First-principles data

1. zirconium disilicide (ZrSi<sub>2</sub>) in Cmcm, chlorine diffusing interstitially, host Si pushed off its site and replaced by Cl in the relaxed initial state: PBEsol on rescaled r2SCAN geometries (remark: not checked against measurements; reaching this path from the most stable site may cost more) activation energy for migration in the (010) plane neglecting zero-point energy 1.20 eV, activation energy for migration in the (010) plane including r2SCAN zero-point energy 1.19 eV